Computed values

substitutional gallium (Ga_Si) near the interface in an amorphous SiO₂-on-InGaZnO₄ stack, both layers amorphous, 5.7 Å from interface 2 in a-SiO₂, coordinated by 4 O by HSE06 (remark: one site in one model; shallow levels aren't counted) => equilibrium trap charge state with E_F at E_v of a-InGaZnO₄ 1 e, equilibrium defect charge in the n-type limit, E_F = E_C of amorphous InGaZnO₄ -1 e